Computed values

Q: What does r2SCAN+rVV10 give for the reaction O-Sn(NMe2)3* + H2S → O-Sn(NMe2)2(SH)* + HNMe2 (co-reactant's ligand exchange; following O-H* + Sn(NMe2)4 → O-Sn(NMe2)3* + HNMe2; the grafted Sn is bonded to one O of the surface) on α-cristobalite SiO2(101) with 4.9 single silanols per nm² (1.63 nm² cell)?
A: The outward dipole moment change Δμ per cell after the reaction step, relative to the surface before it, excluding any gas-phase product is -0.18 e Å.